Simulation summary

When NpAsTe [P4/nmm] is calculated with PBEsol, the density of states within about 0.2 eV of the Fermi energy is 2.595 states/eV per atom, the spin polarisation of the electronic states near the Fermi level is 92.20 % and the highest spin moment of any atom is 3.563 μ_B.
When Cd₅ZnS₂Te₄ [P3m1] is calculated with Stillinger-Weber (force field), the elastic stiffness constant C44 is 22.93 GPa, the νH is 0.288, the isotropic aggregate VP is 3.825 km/s, the polycrystalline transverse sound velocity is 2.087 km/s and the Debye temperature (elastic) is 223.5 K.
We ran TASK on Li₃WO₃H₃ [R3] and found that its calculated Eg (direct) is 4.527 eV.
When Zn2Al [Immm] is calculated with PET-MAD-S 1.6 (machine-learned potential), the Hill shear modulus is 25.84 GPa, the Young's modulus (Voigt–Reuss–Hill average) is 68.79 GPa, the νH is 0.331, the isotropic aggregate VP is 4.192 km/s, the polycrystalline transverse sound velocity is 2.106 km/s and the Debye temperature (elastic) is 285.2 K.